Simulation summary

r²SCAN+U shifted to the HSE06 gap predicts that Mn2GaCrO6 in P1 has a theoretical blueshift of the absorption onset from the bandgap of 0.02 eV, a threshold energy for direct absorption of 10 per micrometer of 2.68 eV, a direct absorption coefficient at 589 nm of 0.00 per μm and a maximum theoretical PV efficiency for a 0.5-micrometer-thick absorber (direct absorption only) of 10.7 %.
r²SCAN shifted to the HSE06 gap gives KLiCuF6 in C2/m a theoretical blueshift of the absorption onset from the bandgap of 0.00 eV, a threshold energy for direct absorption of 10 per micrometer of 1.10 eV, a direct absorption coefficient at 589 nm of 40 per μm and a maximum theoretical PV efficiency for a 0.5-micrometer-thick absorber (direct absorption only) of 31.9 %.
r²SCAN shifted to the HSE06 gap predicts that Cu3OF5 in P-1 has a theoretical blueshift of the absorption onset from the bandgap of 0.24 eV, a threshold energy for direct absorption of 10 per micrometer of 1.58 eV, a direct absorption coefficient at 589 nm of 47 per μm and a maximum theoretical PV efficiency for a 0.5-micrometer-thick absorber (direct absorption only) of 25.3 %.
r²SCAN shifted to the HSE06 gap with spin–orbit coupling gives lead bismuth oxyiodide (PbBiO2I) in I4mm a theoretical blueshift of the absorption onset from the bandgap of 0.15 eV, a threshold energy for direct absorption of 10 per micrometer of 2.78 eV, a direct absorption coefficient at 589 nm of 0.00 per μm and a maximum theoretical PV efficiency for a 0.5-micrometer-thick absorber (direct absorption only) of 16.7 %.
r²SCAN+rVV10 shifted to the HSE06 gap gives Rb2Hg2Te2S in C2/m a theoretical blueshift of the absorption onset from the bandgap of 0.29 eV, a threshold energy for direct absorption of 10 per micrometer of 1.76 eV, a direct absorption coefficient at 589 nm of 14 per μm and a maximum theoretical PV efficiency for a 0.5-micrometer-thick absorber (direct absorption only) of 23.8 %.
r²SCAN+rVV10 shifted to the HSE06 gap predicts that Cs2Cu2ThSe4 in C2/m has a theoretical blueshift of the absorption onset from the bandgap of 0.47 eV, a threshold energy for direct absorption of 10 per micrometer of 3.23 eV, a direct absorption coefficient at 589 nm of 1.1 per μm and a maximum theoretical PV efficiency for a 0.5-micrometer-thick absorber (direct absorption only) of 15.9 %.
r²SCAN shifted to the HSE06 gap predicts that ZnIn2SnP4 in I-42m has a theoretical blueshift of the absorption onset from the bandgap of 0.05 eV, a threshold energy for direct absorption of 10 per micrometer of 2.52 eV, a direct absorption coefficient at 589 nm of 5.0 per μm and a maximum theoretical PV efficiency for a 0.5-micrometer-thick absorber (direct absorption only) of 29.9 %.
r²SCAN shifted to the HSE06 gap gives ordered Cd0.8Zn0.2S in R3m a theoretical blueshift of the absorption onset from the bandgap of 0.04 eV, a threshold energy for direct absorption of 10 per micrometer of 3.49 eV, a direct absorption coefficient at 589 nm of 0.00 per μm and a maximum theoretical PV efficiency for a 0.5-micrometer-thick absorber (direct absorption only) of 17.2 %.
r²SCAN shifted to the HSE06 gap gives La3BeTiS7 in P63 a theoretical blueshift of the absorption onset from the bandgap of 0.01 eV, a threshold energy for direct absorption of 10 per micrometer of 1.66 eV and a maximum theoretical PV efficiency for a 0.5-micrometer-thick absorber (direct absorption only) of 27.3 %.
r²SCAN+rVV10 shifted to the HSE06 gap gives RbPd2Se3 in R-3m a theoretical blueshift of the absorption onset from the bandgap of 0.03 eV, a threshold energy for direct absorption of 10 per micrometer of 1.67 eV, a direct absorption coefficient at 589 nm of 30 per μm and a maximum theoretical PV efficiency for a 0.5-micrometer-thick absorber (direct absorption only) of 32.1 %.
r²SCAN shifted to the HSE06 gap predicts that Fe3Al2Si3 in P-1 has a theoretical blueshift of the absorption onset from the bandgap of 0.21 eV, a threshold energy for direct absorption of 10 per micrometer of 1.53 eV, a direct absorption coefficient at 589 nm of 33 per μm and a maximum theoretical PV efficiency for a 0.5-micrometer-thick absorber (direct absorption only) of 25.7 %.
r²SCAN shifted to the HSE06 gap with spin–orbit coupling gives CsRbMgPb in Ama2 a theoretical blueshift of the absorption onset from the bandgap of 0.43 eV, a threshold energy for direct absorption of 10 per micrometer of 1.12 eV, a direct absorption coefficient at 589 nm of 55 per μm and a maximum theoretical PV efficiency for a 0.5-micrometer-thick absorber (direct absorption only) of 0.2 %.